First-principles data

monoclinic HfO2, substitutional lutetium on the hafnium site next to substitutional indium on the hafnium site, -1 charge state, S = 1/2, symmetry close to C1 by HSE06 (remark: this charge is never the stable one) -> net spin on all the Hf atoms -0.02 electrons, net spin on all the In atoms 0.00 electrons, net spin on all the Lu atoms 0.00 electrons, net spin on all the O atoms 1.02 electrons